Calculated properties

A pair made of a C dopant on a N site and a C dopant on a N site in BN (space group F-43m) was studied in hybrid DFT (HSE06), where its transition level ε(1+/0) measured from the VBM equals 0.09 eV, its transition level ε(1+/0) measured down from the CBM equals 5.70 eV, its transition level ε(0/1−) measured from the VBM equals 1.67 eV, its transition level ε(0/1−) measured down from the CBM equals 4.12 eV, its transition level ε(1−/2−) measured from the VBM equals 2.45 eV and its transition level ε(1−/2−) measured down from the CBM equals 3.34 eV.

C9H9ClCuN5 (100) (space group P-1) (outermost layer H (out of CNH), subsurface C (out of CH), 2 H (out of C2H3), C2H (out of C2H3), H (out of CH), C, CN (out of CNH) and N, from the bulk band edges) was studied in r²SCAN+rVV10, where its ionization energy equals 4.9 eV.

Rb2NbF6 (01-11) (space group P-3m1) (outermost layer 2 F, subsurface F) was studied in DFT (r2SCAN), where its local moment on the niobium atoms nearest the surface equals 0.47 Bohr magnetons.

Within r²SCAN+rVV10 with HSE06 band edges, a N monovacancy in Cd(CH4N2S)2(SCN)2·2H2O (space group P-1) (site 2i at 0.31 0.15 0.08, in equilibrium with the phases into which the crystal would decompose) is found to have a formation energy E_f of the defect with charge +1 for a Fermi level at the top of the valence band of -0.38 eV, a formation energy E_f of the defect with charge 0 for a Fermi level at the top of the valence band of 2.03 eV, a formation energy E_f of the defect with charge -1 for a Fermi level at the top of the valence band of 4.72 eV, a formation energy E_f of the defect with charge -2 for a Fermi level at the top of the valence band of 8.02 eV and a formation energy E_f of the defect with charge -3 for a Fermi level at the top of the valence band of 11.70 eV.

Within hybrid DFT (HSE06), a Nd-on-Na antisite in Na3NdSc2Te6 (space group C2/m) (site 2a at 0 0 0) (remark: further charges may be stable; 4f levels left out) is found to have a transition level ε(2+/1+) measured from the VBM of 1.40 eV, a transition level ε(2+/1+) measured down from the CBM of 0.12 eV, a transition level ε(1+/0) measured from the VBM of 1.49 eV and a transition level ε(1+/0) measured down from the CBM of 0.03 eV.

A neutral Sb monovacancy in HoZrSb (space group I4/mmm) (Sb-rich) was studied in r²SCAN+rVV10, where its energy of formation equals 4.8 eV.

A random alloy of Cr0.25Mn0.75Au4 (space group I4/m) was studied in DFT (r2SCAN), where its enthalpy of formation equals -0.2 eV per atom.

Within DFT (r2SCAN), Y5Al (101) (space group P4/mmm) (outermost layer Y, subsurface Y and YAl) is found to have an E_surf of 1.2 J/m².

S vacancy in Ag3SbSe2S2 (space group C2) (in the growth that favours it most) was studied in r²SCAN+rVV10 with HSE06 band edges (remark: further charges may be stable), where its energy of defect formation with the Fermi level at the gap centre equals 0.65 eV.

Within r²SCAN with HSE06 band edges, a native Ge interstitial in scheelite ZrGeO4 (in the growth that favours it most) (remark: further charges may be stable) is found to have an energy of defect formation with the Fermi level at the gap centre of 3.72 eV.

epsilon-Ti2N (100) (space group P42/mnm) (outermost layer Ti, subsurface N) was studied in DFT (r2SCAN), where its isotropic part of the surface stress tensor (positive for tension) equals 4.5 N/m.

Within DFT (r2SCAN), Ca3SnS4 (110) (space group P4/mmm) (outermost layer Ca3SnS4, subsurface Ca3SnS4) is found to have an E_surf of 0.4 J/m².